{"compound": "ordered Ge0.25Si0.75O2", "space_group": "P321, trigonal", "system": "P321 order with 12% unlike pairs", "method": "rigid-ion Morse (force field)", "V/N [Å^3/atom]": 17.5}
{"compound": "WTiMoS6", "system": "freestanding sheet", "method": "DFT (PBE)", "IP [eV]": 6.12}
{"compound": "Rb2BaMgP2O8", "space_group": "P-3m1, trigonal", "method": "SevenNet-0+D3(BJ) (machine-learned potential)", "V/N [Å^3/atom]": 14.1}
{"compound": "BiSbSe3", "system": "freestanding sheet", "method": "DFT-LDA", "CBM depth below vacuum [eV]": 5.22}
{"compound": "AuBiIn", "space_group": "F-43m", "method": "RPBE", "V/N [Å^3/atom]": 28.3}
{"compound": "MnFe2Ni3", "space_group": "P4/mmm, tetragonal", "system": "-1% biaxial strain in the (001) plane", "method": "DFT (PBEsol)", "computed band gap Eg [eV]": 0.00}
{"compound": "HfSi4C5", "space_group": "P3m1, trigonal", "method": "GFN1-xTB (tight binding)", "V/N [Å^3/atom]": 12.3}
{"compound": "cobalt chloride (CoCl2)", "system": "freestanding sheet, +2% uniaxial strain in its plane, at right angles to a shortest lattice vector, other dimensions held", "method": "DFT (PBE)", "remark": "without LO-TO splitting", "ω_max(Γ) [cm-1]": 239}
{"compound": "HfNiGe2Si2", "space_group": "F222", "system": "at 4.5 GPa", "method": "RPBE", "DOS near EF (about ±0.2 eV) [states/eV per atom]": 0.552}
{"compound": "MgCdSSe", "space_group": "P3m1, trigonal", "system": "-1.2% biaxial strain in the (10-10) plane", "method": "vdW-DF-cx", "V/N [Å^3/atom]": 25.9}
{"compound": "lanthanum aluminate (LaAlO3)", "space_group": "Imma, orthorhombic", "system": "-2% biaxial strain in the (001) plane", "lab value": "unstrained LaAlO3 (rhombohedral perovskite, R-3c): density 6.51 g/cm³", "method": "DFT (PBEsol)", "a-axis length [Å]": 5.238, "lattice parameter b [Å]": 7.397, "lattice constant c [Å]": 5.432, "D_calc [g cm⁻³]": 6.750, "average nearest-neighbor distance [Å]": 1.997, "d_min(La–first shell) [Å]": 2.466}
{"compound": "Ge2Ga2Se5", "space_group": "P-3m1", "method": "rev-vdW-DF2", "DOS near EF (about ±0.2 eV) [states/eV per atom]": 0.186}